Computed values

| compound | space group | theory | result |
|---|---|---|---|
| tetragonal Ba2In5Ge3 | P-4m2, tetragonal | r²SCAN | germanium 4s occupation number per atom 1.5; mean energy of the filled germanium 4s states measured from the Fermi level -8.45 eV; germanium 4p occupation number per atom 2.9; mean energy of the filled germanium 4p states measured from the Fermi level -3.20 eV |
| rhombohedral LaPt4ZnAl2 | R-3m, rhombohedral | r²SCAN | lanthanum 5d occupation number per atom 2.0; mean energy of the filled lanthanum 5d states measured from the Fermi level -2.27 eV; lanthanum 4f occupation number per atom 0.2; mean energy of the filled lanthanum 4f states measured from the Fermi level -1.80 eV; platinum 5d occupation number per atom 9.1; mean energy of the filled platinum 5d states measured from the Fermi level -3.59 eV |
| orthorhombic LaNiGe3 | Cmmm, orthorhombic | r²SCAN | lanthanum 5d occupation number per atom 2.3; mean energy of the filled lanthanum 5d states measured from the Fermi level -2.74 eV; lanthanum 4f occupation number per atom 0.2; mean energy of the filled lanthanum 4f states measured from the Fermi level -1.91 eV; nickel 3d occupation number per atom 8.9; mean energy of the filled nickel 3d states measured from the Fermi level -2.21 eV |
| tetragonal YPdIn5 | P4/mmm, tetragonal | r²SCAN | indium 5p occupation number per atom 2.0; mean energy of the filled indium 5p states measured from the Fermi level -3.44 eV |
| orthorhombic BaAu5Sn2 | Immm, orthorhombic | r²SCAN | barium 5p occupation number per atom 6.0; mean energy of the filled barium 5p states measured from the Fermi level -13.71 eV; gold 5d occupation number per atom 9.7; mean energy of the filled gold 5d states measured from the Fermi level -4.50 eV; tin 5s occupation number per atom 1.6; mean energy of the filled tin 5s states measured from the Fermi level -7.51 eV |
| tetragonal YSc4Zn5 | P4/mmm, tetragonal | r²SCAN | yttrium 4d occupation number per atom 2.6; mean energy of the filled yttrium 4d states measured from the Fermi level -1.80 eV; scandium 3d occupation number per atom 2.1; mean energy of the filled scandium 3d states measured from the Fermi level -1.56 eV; zinc 3d occupation number per atom 9.9; mean energy of the filled zinc 3d states measured from the Fermi level -7.23 eV |
| BaTa2F12 | P1 | r²SCAN | barium 5p occupation number per atom 6.0; occupied Ba 5p band center relative to the valence band maximum -8.30 eV; tantalum 5d occupation number per atom 2.0; occupied Ta 5d band center relative to the valence band maximum -3.15 eV; fluorine 2p occupation number per atom 5.5; occupied F 2p band center relative to the valence band maximum -1.62 eV |
| Ho2Si4CN6 | P21/c | r²SCAN | nitrogen 2p occupation number per atom 4.4; occupied N 2p band center relative to the valence band maximum -2.72 eV |